Within r2SCAN meta-GGA, LaPd6Sn4 (#187) is found to have a ⟨ε_2^inter⟩ (λ = 800–2500 nm) of 40.3, a mean absorption cross section per unit volume of a small sphere in water at wavelengths from 700 to 1350 nm of 6.5 μm² per μm³ and a mean absorption cross section per unit volume of a small sphere in water at wavelengths from 400 to 700 nm of 19.7 μm² per μm³.